When a (112̄0)-oriented GeNaP surface (#186) (10.9 Å film) is calculated with BEEF-vdW, the valence band maximum below the vacuum level is 3.9 eV.
We ran HSE06 on the (10-10) surface of RbAgF2 (R-3m) (3.5 Å film) and found that its valence band maximum below the vacuum level is 5.8 eV.